| Crystal | Symmetry | Method | Electron band mass [m0] |
|---|---|---|---|
| monoclinic Li₂VOF₄ | Cc, monoclinic | r2SCAN+U | 3.10 |
| Sr2NbMoO6 | C2/m | r2SCAN+U | 0.77 |
| rhombohedral potassium cerium protactinium sulfide (K₃Ce₃PaS₈) | R3̄m, rhombohedral | r2SCAN+rVV10 | 10.00 |
| orthorhombic SmV₂O₆(IO₃) | Pbcm, orthorhombic | r²SCAN | 4.90 |